DFT results

We ran DFT (r2SCAN) on BaSr2Au4 [Immm] and found that its orbital-resolved DOS at EF for Ba 5d (eV⁻¹ per Ba atom) is 0.65, its orbital-resolved DOS at EF for Sr 4d (eV⁻¹ per Sr atom) is 0.45 and its orbital-resolved DOS at EF for Au 5d (eV⁻¹ per Au atom) is 0.032.

When Cs2GeSe4 [C2/m, #12] is calculated with r2SCAN+rVV10, the mean energy of the filled selenium 4p states measured from the valence band edge is -1.91 eV.

We ran DFT (r2SCAN) on La2Cu3Zn5 [Ibam] and found that its plasma frequency ωp is 2.99 eV, its root mean square (RMS) electron velocity on the Fermi surface is 3.50 ×10⁵ m/s, its product of resistivity and mean free path is 21.1 ×10⁻¹⁶ Ω m², its minimum plasma energy ħω_p is 2.34 eV, its largest principal plasma frequency is 3.55 eV and its ρ × λ (best axis) is 15.8 ×10⁻¹⁶ Ω m².

We ran r2SCAN+rVV10 shifted to the HSE06 gap on C18H4F4N4S4 [P-1] and found that its principal refractive index at 589 nm (40° from a) is 1.66, its refractive index at 589 nm in a direction 16° from the b axis is 2.14 and its refractive index at 37° from [001] at a wavelength of 589 nm is 4.69.

We ran r2SCAN+U on UCs2Cl5F [Cm, #8] and found that its magnetic moment per atom is 0.2 μ_B/atom.

We ran DFT (r2SCAN) on MnNiCuAl [F-43m] and found that its plasma frequency ωp is 6.94 eV, its root mean square (RMS) electron velocity on the Fermi surface is 7.30 ×10⁵ m/s, its product of resistivity and mean free path is 8.08 ×10⁻¹⁶ Ω m² and its current spin polarisation P is 53 %.

When V4Ba2Te3O18 [C2/c, #15] is calculated with DFT (r2SCAN), the elastic stiffness constant C44 is 16.7 GPa, the elastic stiffness constant C55 is 38.7 GPa, the elastic stiffness constant C66 is 17.1 GPa, the elastic stiffness constant C15 is 3.4 GPa, the elastic stiffness constant C25 is -2.0 GPa and the elastic stiffness constant C35 is 14.3 GPa.

When ScPt9In2 [P4/mmm] is calculated with DFT (r2SCAN), the In quadrupolar coupling constant CQ (absolute value) is 13.2 MHz and the position of the highest-frequency peak in the indium NQR spectrum is 2.20 MHz.